{"compound": "R-3m TlErS2(0001) on P21/c La2SiO5(100)", "method": "r2SCAN+rVV10 with HSE06 band edges", "remark": "4f levels left out", "valence band offset ΔE_v (positive if lower in La2SiO5) [eV]": 2.87, "conduction band offset ΔE_c (positive if lower in La2SiO5) [eV]": -1.55}
{"compound": "Fm-3m SrO(100) on R-3 ZnTiO3(10-14), fit 2", "method": "r2SCAN+rVV10 with HSE06 band edges", "valence band offset ΔE_v (positive if lower in ZnTiO3) [eV]": 2.14, "conduction band offset ΔE_c (positive if lower in ZnTiO3) [eV]": 2.15}
{"compound": "P2/c MgWO4(010)/P2/c NiWO4(010)", "method": "r2SCAN+rVV10 with HSE06 band edges", "valence band offset ΔE_v (positive if lower in NiWO4) [eV]": -0.743, "conduction band offset ΔE_c (positive if lower in NiWO4) [eV]": 0.184}
{"compound": "Fm-3m SrSe(100)/P63/mmc Li3P(0001)", "method": "r2SCAN+rVV10 with HSE06 band edges", "valence band offset ΔE_v (positive if lower in Li3P) [eV]": -1.25, "conduction band offset ΔE_c (positive if lower in Li3P) [eV]": 0.403}
{"compound": "Pnma Ca2SiO4(100)/Fm-3m RbBr(100), lattice match 2", "method": "r2SCAN+rVV10 with HSE06 band edges", "valence band offset ΔE_v (positive if lower in RbBr) [eV]": 0.0386, "conduction band offset ΔE_c (positive if lower in RbBr) [eV]": 0.609}
{"compound": "R-3m Bi2Te2S(0001)/Cmcm NaAlF4(010)", "method": "r2SCAN+rVV10 with HSE06 band edges", "valence band offset ΔE_v (positive if lower in NaAlF4) [eV]": 4.50, "conduction band offset ΔE_c (positive if lower in NaAlF4) [eV]": -4.56}
{"compound": "Fm-3m CrN(100)/I4/mmm Ba3In2O6(001)", "method": "r2SCAN+rVV10 with HSE06 band edges", "valence band offset ΔE_v (positive if lower in Ba3In2O6) [eV]": 1.20, "conduction band offset ΔE_c (positive if lower in Ba3In2O6) [eV]": 0.699}
{"compound": "P-3m1 CaZn2P2(0001) on F-43m GaAs(111)B", "method": "r2SCAN+rVV10 with HSE06 band edges", "valence band offset ΔE_v (positive if lower in GaAs) [eV]": 0.214, "conduction band offset ΔE_c (positive if lower in GaAs) [eV]": 0.405}